Calculated properties

Within PBE0-D3(BJ)//ωB97X-D3(BJ), the protolytic elimination of HCl from RuCl4 + CH3OH to form Ru(CH3O)Cl3 in the gas phase (remark: the same calculation in ωB97M-V missed its lab check on activation energies; the saddle lies below the separated products; a ground state's spin is unsure) is found to have a H(TS) − H(separated reactants) at 298 K on the singlet (S = 0) surface of 12.6 kJ mol⁻¹.

the gas-phase reaction Ru(cyclo[CHCHCHCHN])(EtCp) + Si(OH)(NH2)3 → Ru(cyclo[CHCHCHCHN])(OSi(NH2)3) + EtCpH (second reactant: a molecular model of a silanol on nitride; surface modeled: silicon nitride; EtCpH: 1-ethylcyclopentadiene) was studied in r2SCAN-D4//ωB97X-D3(BJ) (remark: not checked against measurements; the saddle lies below the separated products; another of the model's groups binds in the highest saddle, which may lie too low; part of the path wasn't followed, so the barrier may be higher), where its H(TS) − H(separated reactants) at 298 K on the singlet (S = 0) surface equals 139.6 kJ mol⁻¹.

Within r2SCAN-D4//ωB97X-D3(BJ), the gas-phase protolysis AlF3 + HCOOH → Al(HCOO)F2 + HF (remark: the same calculation in ωB97M-V missed its lab check on activation energies; the saddle lies below the separated products) is found to have a H(TS) − H(separated reactants) at 298 K on the singlet (S = 0) surface of -53.5 kJ mol⁻¹.

the gas-phase reaction MoH2Cp2 + SiH3OH → MoH(OSiH3)Cp2 + H2 (second reactant: a molecular model of a lone silanol, in its smallest model; surface modeled: silica) was studied in PW6B95-D3(BJ)//ωB97X-D3(BJ) (remark: not checked against measurements), where its H(TS) − H(separated reactants) at 298 K on the singlet (S = 0) surface equals 168.5 kJ mol⁻¹.

the gas-phase reaction AlH2(EtCp) → AlH + cyclo[C(CH2CH3)CHCH2CHCH] was studied in optB88-vdW//PBE0-D3(BJ) (remark: the same calculation in ωB97M-V missed its lab check on main-group barriers; the saddle lies below the separated products; a bond opens before this saddle, over an unknown barrier), where its enthalpy of activation at 298 K for a single step equals 169.8 kJ mol⁻¹.

the gas-phase reaction HfI4 + Si(OH)(NH2)3 → Hf(OSi(NH2)3)I3 + HI (second reactant: a molecular model of a silanol on nitride; surface modeled: silicon nitride) was studied in ωB97M-V//ωB97X-D3(BJ) (remark: not checked against measurements; another of the model's groups binds in the highest saddle, which may lie too low), where its H(TS) − H(separated reactants) at 298 K on the singlet (S = 0) surface equals -53.0 kJ mol⁻¹.

the gas-phase reaction Hf(CH3)2Cp2 + SiF(OH)(OSiH3)2 → Hf(OSiF(OSiH3)2)(CH3)2Cp + CpH (second reactant: a molecular model of a silanol beside a fluoride; surface modeled: silica) was studied in PW6B95-D3(BJ)//ωB97X-D3(BJ) (remark: not checked against measurements; part of the path wasn't followed, so the barrier may be higher), where its H(TS) − H(separated reactants) at 298 K on the singlet (S = 0) surface equals 58.8 kJ mol⁻¹.

the gas-phase reaction GeF4 + H2O → GeF3(OH) + HF was studied in PBE0-D3(BJ) (remark: not checked against measurements; the barrier from the reactants' complex may be much higher), where its Δ‡H (one step, 298 K, from separated reactants) equals 44.5 kJ mol⁻¹ and its ΔS‡ (298 K, 1 bar), one step, relative to separated reactants equals -135 J/(mol K).

the gas-phase reaction Al(iPr-amd)(CH3)2 → Al(CH3CH(CH3)NC(CH2)NCH(CH3)CH3)(CH3) + CH4 (iPr-amd: N,N'-diisopropylacetamidinate) was studied in r2SCAN+rVV10//PBE0-D3(BJ) (remark: the same calculation in ωB97M-V missed its lab check on main-group barriers), where its enthalpy of activation at 298 K for a single step equals 234.7 kJ mol⁻¹.

the gas-phase reaction Al(C2H5)2(dmap) → Al(CH3N(CH2)CH2CH(CH3)O)(C2H5) + C2H6 (dmap: 1-dimethylamino-2-propoxide) was studied in ωB97M-V//PBE0-D3(BJ) (remark: this method missed its lab check on main-group barriers), where its enthalpy of activation at 298 K for a single step equals 230.3 kJ mol⁻¹.

the gas-phase silylation Al(CH3)3 + SiH2Cl2 → Al(SiHCl2)(CH3)2 + CH4 was studied in ωB97M-V//ωB97X-D3(BJ) (remark: not checked against measurements), where its H(TS) − H(separated reactants) at 298 K on the singlet (S = 0) surface equals 128.7 kJ mol⁻¹.

the gas-phase reaction NH3 + Si(OH)(OSiH3)3 → H2O + Si(NH2)(OSiH3)3 (second reactant: a molecular model of a lone silanol; surface modeled: silica) was studied in CCSD(T)//ωB97X-D3(BJ) (remark: not checked against measurements), where its H(TS) − H(separated reactants) at 298 K on the singlet (S = 0) surface equals 135.7 kJ mol⁻¹.

Within ωB97M(2)//PBE0-D3(BJ), the gas-phase reaction Zr(OMe)4 → ZrH(OMe)3 + HCHO (remark: not checked against measurements; the saddle lies below the separated products) is found to have a ΔH‡ (298 K), one step of 230.6 kJ mol⁻¹.

the gas-phase addition MoO2I2 + N2H4 → MoO(NH2NH)(OH)I2 was studied in PW6B95-D3(BJ)//ωB97X-D3(BJ) (remark: not checked against measurements), where its H(TS) − H(separated reactants) at 298 K on the singlet (S = 0) surface equals 49.1 kJ mol⁻¹.

Within CCSD(T)//PBE0-D3(BJ), the gas-phase reaction SiMe3(NHiPr) → SiMe3(NH2) + propene (remark: not checked against measurements) is found to have a ΔH‡ (298 K), one step of 288.8 kJ mol⁻¹.

Within ωB97M-V//ωB97X-D3(BJ), the gas-phase reaction HfCp2Cl2 + cyclo[CH2SiH2CH2SiH2] → Hf(CH2SiH2CH2SiH2Cl)Cp2Cl (second reactant: a molecular model of a carbosilane ring of two Si; surface modeled: a low-k organosilicate) (remark: not checked against measurements; another of the model's groups binds in the highest saddle, which may lie too low) is found to have a H(TS) − H(separated reactants) at 298 K on the singlet (S = 0) surface of 155.8 kJ mol⁻¹.

Within optB88-vdW//PBE0-D3(BJ), the gas-phase reaction Pt(CH3)2(CO)2 → Pt(CO)2 + C2H6 (remark: the same calculation in ωB97M-V missed its lab check on main-group barriers) is found to have an enthalpy of activation at 298 K for a single step of 172.5 kJ mol⁻¹.

the gas-phase reaction Ti(tBu)(OMe)3 → TiH(OMe)3 + Me2C=CH2 was studied in ωB97M-V//PBE0-D3(BJ) (remark: not checked against measurements), where its ΔH‡ (298 K), one step equals 154.6 kJ mol⁻¹, its one-step activation free energy at 298 K and 1 bar equals 157 kJ mol⁻¹, its one-step activation free energy at 500 K and 1 bar equals 158 kJ mol⁻¹ and its one-step activation free energy at 700 K and 1 bar equals 157 kJ mol⁻¹.

Within PBE0-D3(BJ), the gas-phase reaction V(NMe2)4 → VH(NMe2)3 + MeN=CH2 (remark: not checked against measurements) is found to have a ΔH‡ (298 K), one step of 211.6 kJ mol⁻¹ and an entropy of activation at 298 K and 1 bar (one step) of -1 J/(mol K).

Within ωB97M-V//ωB97X-D3(BJ), the gas-phase conversion of SiH(CH3)3 to CH3Si(CH3)2SiH3 via silylation by SiH4 with release of H2 (remark: not checked against measurements) is found to have a H(TS) − H(separated reactants) at 298 K on the singlet (S = 0) surface of 305.0 kJ mol⁻¹.

the gas-phase reaction BMe2(vinyl) → BHMe2 + C2H2 was studied in ωB97M(2)//PBE0-D3(BJ) (remark: not checked against measurements), where its ΔH‡ (298 K), one step equals 218.4 kJ mol⁻¹.

Within r2SCAN-D4//ωB97X-D3(BJ), the gas-phase reaction Hf(CH3O)3Cp + Si(OH)2(OSiH3)2 → Hf(OSi(OH)(OSiH3)2)(CH3O)3 + CpH (second reactant: a molecular model of a geminal silanol; surface modeled: silica) (remark: not checked against measurements) is found to have a H(TS) − H(separated reactants) at 298 K on the singlet (S = 0) surface of 0.5 kJ mol⁻¹.

the gas-phase reaction Hf(CH3)2Cp2 + cyclo[OSiH2OSiH2OSiH2] → Hf(OSiH2OSiH2OSiH2(cyclo[CHCHCHCHCH]))(CH3)2Cp (second reactant: a molecular model of a siloxane ring of three Si; surface modeled: silica) was studied in r2SCAN-D4//ωB97X-D3(BJ) (remark: not checked against measurements; another of the model's groups binds in the highest saddle, which may lie too low), where its H(TS) − H(separated reactants) at 298 K on the singlet (S = 0) surface equals 150.4 kJ mol⁻¹.

the gas-phase reaction GeMe3(NEtMe) → GeHMe3 + MeN=CHMe was studied in CCSD(T)//PBE0-D3(BJ) (remark: not checked against measurements), where its ΔH‡ (298 K), one step equals 317.3 kJ mol⁻¹.